Computed values

crystal	case	functional	remark	result
free-standing (110) slab of polar orthorhombic (Pca21) HfO2 with 8 cation layers	polar axis c, with 3 HF taken up on each face per 36 Å² cell	r2SCAN+rVV10	not checked against measurements; sensitive to the arrangement of H; the k-mesh can miss a band edge	E_ea relative to the bulk conduction-band edge (mean of both sides) 2.89 eV
isolated slab with 10 metal-atom layers built from bulk P21/c ZrO2 in the (-101) orientation	bare	r2SCAN+rVV10	not checked against measurements; the k-mesh can miss a band edge	E_ea relative to the bulk conduction-band edge (mean of both sides) 2.42 eV
free-standing (111) slab of polar orthorhombic (Pca21) Hf0.5Zr0.5O2 with 2 cation layers	polar axis c, Hf and Zr in alternate planes, 1×2 cell, with 1 × (O²⁻ added on the positive face and O²⁻ taken off on the negative face) per 91 Å² cell	one-shot HSE06 on r2SCAN+rVV10 orbitals and geometries	not checked against measurements; it may have no barrier to the lower form; only metastable; the k-mesh can miss a band edge	electron affinity of the P+ face measured from the bulk E_C 2.34 eV; depth of the bulk conduction band minimum below the vacuum level of the negative polar face 1.92 eV
free-standing SnO2 in the rutile structure (P42/mnm, (101) slab, thickness = 6 cation layers)	at -2% biaxial strain, bare	r2SCAN+rVV10	not checked against measurements; the k-mesh can miss a band edge	E_ea relative to the bulk conduction-band edge (mean of both sides) 5.90 eV
freestanding (110) film of cubic-phase CeO2 (fluorite, space group Fm-3m) with a thickness of 8 cation layers	with 1 NH3 taken up on each face per 42 Å² cell	one-shot HSE06 on r2SCAN+rVV10 orbitals and geometries	not checked against measurements; sensitive to the arrangement of H; one-shot gaps come out too wide in this compound; the k-mesh can miss a band edge	E_ea relative to the bulk conduction-band edge (mean of both sides) 0.98 eV
I41/amd TiO2 (anatase) as a freestanding (112) slab 6 cation layers thick	with 4 H2O taken up on each face per 29 Å² cell	HSE06 on r2SCAN+rVV10 geometries	not checked against measurements; some molecules are loosely bound and turn easily; sensitive to the arrangement of H; the k-mesh can miss a band edge	E_ea relative to the bulk conduction-band edge (mean of both sides) 4.39 eV
isolated slab of 8 cation layers cleaved from bulk α-Al2O3 (corundum, R-3c) along the (0001) plane	indexed on a 4.8 × 4.8 × 13.0 Å cell, with 1 × (O replaced by 2 F) on each face per 20 Å² cell	one-shot HSE06 on r2SCAN+rVV10 orbitals and geometries	not checked against measurements; the k-mesh can miss a band edge	E_ea relative to the bulk conduction-band edge (mean of both sides) 3.24 eV